Crystal & System & Method & Shortest non-bonded adsorbate H to surface Se distance [Å] \\
\hline
SiH2(NHtBu)2 adsorbed on a free monolayer of WSe2 & 0.66 intact molecules per nm² & r2SCAN+rVV10 & 2.85 \\